First-principles data

Task: estimate the r2SCAN meta-GGA result for Ba3In4Mg2 in No. 12.
Answer: resistivity times mean free path along worst axis 51.0 ×10⁻¹⁶ Ω m²

Task: estimate the r2SCAN meta-GGA result for AlPdTi4 in No. 123.
Answer: resistivity times mean free path along worst axis 26.9 ×10⁻¹⁶ Ω m²